First-principles data

compound & case & theory & remark & isotropic part of the nitrogen-14 hyperfine tensor [MHz] & ¹⁴N anisotropic hyperfine constant b (A∥ = a + 2b) [MHz] \\
\hline
2H-AlN & Os_{Al}, charge +3, spin 1, about C3v symmetry, nucleus: N with 4 Al at 1.87 to 1.98 Å, 2.91 Å from the atom with the most spin & r2SCAN on HSE06 geometries & in a test radical the isotropic part was over 25% off the all-electron value & -1.06 & 0.01 \\